crystal, symmetry, system, functional, remark, result
diamond-cubic Ge, Fd-3m, "S on Ge's site next to interstitial O, at the measured lattice, charge +1, spin 1/2, about C1 symmetry, nucleus: S with 3 Ge at 2.34 to 2.47 Å, part of the defect, 2.88 Å from the atom with the most spin", HSE06, the isotropic part lacks core polarization, principal ³³S hyperfine value (smallest in size) 153 MHz; principal ³³S hyperfine value (middle in size) 154 MHz; principal ³³S hyperfine value (largest in size) 167 MHz
amorphous In-Ga-Zn oxide (In:Ga:Zn = 4:1:1), -, "In atom (bonded to 6 O; 3.89 Å from the defect) at an O vacancy with one H 4.2 Å away (charge -1; as H on metal; the missing O was bonded to 1 In and 2 Ga; the metals nearest to the vacant site are Zn at 1.7 Å, In at 1.8 Å, In at 2.3 Å, In at 2.4 Å and Ga at 3.5 Å)", r²SCAN, "such values missed their lab check, which had only other elements; a learned potential made the glass; metals trap two of the electrons, and in HSE06 such forms are almost never as stable as charge +1", quadrupole coupling C_Q of ¹¹⁵In 234 MHz; field-gradient asymmetry η 0.49
oxygen vacancy in amorphous indium–gallium–zinc oxide (In:Ga:Zn atomic ratio 5:1:3), -, -, DD-PBE0, a learned potential made the glass; not checked against measurements, standard deviation over samples of the long-range migration barrier from the deepest site (charge +2) 0.18 eV
wurtzite ZnO, P63mc, "Mo on Zn's site, charge +2, spin 1, about C3v symmetry, nucleus: O with 1 Mo at 1.91 Å and 3 Zn at 2.05 to 2.13 Å, 1.91 Å from the atom with the most spin, mean of 3 alike", r²SCAN on HSE06 geometries, in a test radical the isotropic part was over 25% off the all-electron value, isotropic ¹⁷O hyperfine coupling a -3.11 MHz; axial ¹⁷O hyperfine coupling b (A∥ = a + 2b) -5.26 MHz
"antipolar o-HfO2 (211) film (Pbca, freestanding, 5 cation layers thick)", -, "Miller indices referred to a 10.0 × 5.2 × 5.0 Å cell, under +1.5% biaxial strain, clean surfaces", r²SCAN+rVV10, not checked against measurements; it may have no barrier to the lower form; only metastable, "surface energy (mean of both faces, relative to the equally strained crystal) 1.70 J/m2; energy relative to the bulk monoclinic (P21/c) phase without strain 533.4 meV per cation; energy above the lowest structure found for this film 14 meV per cation; magnitude of the difference between its faces' vacuum levels 0.00 eV"
diamond cubic Si, Fd-3m, "Au on Si's site next to Ge on Si's site, charge 0, spin 3/2, about C3v symmetry, nucleus: Ge with 3 Si at 2.38 Å and 1 Au at 2.52 Å, part of the defect, 2.52 Å from the atom with the most spin", PBEsol on HSE06 geometries, the ground state is unsure; the isotropic part lacks core polarization, isotropic ⁷³Ge hyperfine coupling a -12.4 MHz; axial ⁷³Ge hyperfine coupling b (A∥ = a + 2b) -3.94 MHz
a-GaZnO (Ga:Zn = 5:1), -, "O atom (bonded to 3 Ga and 1 Zn; 3.19 Å from the defect) at interstitial H (charge -1; as a hydroxyl; nearest metals Zn at 2.5 Å, Ga at 2.5 Å, Zn at 2.6 Å, Ga at 2.8 Å and Ga at 3.0 Å)", r²SCAN, such values missed their lab check; a learned potential made the glass; metals trap two of the electrons, quadrupole coupling C_Q of ¹⁷O -2.69 MHz; field-gradient asymmetry η 0.67
a-InZnO (In:Zn = 1:5), -, "In atom (neighbours O at 2.02, 2.08, 2.20, 2.24, 2.26 and 2.49 Å; nearest metal Zn at 2.85 Å; 2.74 Å from the defect) at interstitial H (charge +1; as a hydroxyl; nearest metals Zn at 2.4 Å, Zn at 2.4 Å, Zn at 2.6 Å, Zn at 2.6 Å and In at 2.7 Å)", HSE06 on r²SCAN geometries, "such values missed their lab check, which had only other elements; a learned potential made the glass", quadrupole coupling C_Q of ¹¹⁵In -359 MHz; field-gradient asymmetry η 0.78
reaction TiCpCl3(g) + 7/2 SiH3N(CH3)2(g) → TiSi2(s) + CpH(g) + 7/2 CH3NCH2(g) + 3/2 SiCl2(g) + 13/2 H2(g), -, -, CCSD(T) with measured sublimation enthalpies and rev-vdW-DF2's formation energy of the solid, -, reaction enthalpy at 298 K 7.08 eV
amorphous GeS2, -, "reaction S-S + H2O → S-OH + H-S of one molecule with one S-S bond, at one 2.06 Å bond picked as typical, with the attacked S bonded to 1 S and 1 Ge, and the leaving S to 1 S and 1 Ge at an angle of 102° to the bond", r²SCAN on r²SCAN+rVV10 geometries, not checked against measurements; a learned potential made the glass, energy of the molecule beside the bond before it reacts (relative to the free gas and the empty glass) -0.16 eV
decomposition of Al(CH3)2Cl* to Al(CH3)Cl* + CH3* on N(CH3)2-covered Al/Sc-terminated Al3Sc(111) at 4.3 N(CH3)2/nm², -, supercell area of 1.16 nm², r²SCAN+rVV10//rev-vdW-DF2, "the same calculation in rev-vdW-DF2 missed its lab check on clean surfaces' barriers; the surface itself rearranges; the layer rearranges into a higher form than its reference, and a lower one may exist; an adsorbed state may be short-lived; the saddle has no imaginary mode on a rigid slab", activation barrier from the adsorbed reactant 2.10 eV
one O2 molecule on free-standing monolayer h-BN with a triangular nine-atom hole (six B and three N) whose 9 rim atoms each carry one H, -, -, r²SCAN+rVV10, r2SCAN+rVV10 missed its lab check on the few such cases measured, "adsorption energy (in its physisorption well, negative if bound) -0.147 eV"
MgO, -, "Hf on the Mg site, charge +1, spin 1/2, about D4h symmetry, nucleus: O with 6 Mg at 2.08 to 2.11 Å, 4.71 Å from the atom with the most spin, mean of 8 alike", r²SCAN on HSE06 geometries, -, quadrupole coupling eQVzz/h of ¹⁷O 0.14 MHz; net spin on the atom (in its Voronoi cell) 0.001 electrons
beta-Ga2O3, -, "Al–vacancy complex (Al_Ga–v_O), CN(O site) = 3 Ga at 1.91 Å on average, CN(Ga site) = 6 O at 2.00 Å on average, total moment 1 μ_B in the +1 charge state and 0 μ_B in the 0 charge state, using the metastable structure of the 0 charge state", r²SCAN, one charge is never the lowest (negative U); the pair isn't bound at some charges; the host also self-traps holes; such energies were too low in their lab check, vertical emission energy if radiative (hole capture at charge 0) 0.35 eV
perovskite SrTiO3 with 4 Ba for Sr in 8 formula units, -, "one quasi-random cell, (110) film at 0% biaxial strain, space group Cc, pseudocubic axes a ≤ b", LDA, not checked against measurements; for one orientation of the dopants; omits the quantum motion that keeps real SrTiO3 non-polar; includes local shifts around the defects, mean polar displacement of Ti along a 0.049 Å; mean polar displacement of Ti along b 0.049 Å; mean polar displacement of Ti along c 0.051 Å
"*N2H4 → *NH2NH + *H on C6H6*-precovered Mo(110), 1.1 C6H6* nm⁻²", -, supercell area of 1.75 nm², optB88-vdW//rev-vdW-DF2, not checked against measurements, reaction energy (each species adsorbed separately) -1.38 eV